monoclinic zirconia (P21/c), C dopant on an O site, on the O site with 3 Zr neighbours at a mean 2.09 Å, net spin 2 μB at charge +2 and 1 μB at charge +1, in a metastable form at charge +2
functional: DD-r2SCAN
remark: one charge is never the lowest (negative U); such values missed their lab check
vertical emission energy if radiative (electron capture at charge +2): 1.85 eV
vertical photoionization energy (electron release from charge +1): 3.86 eV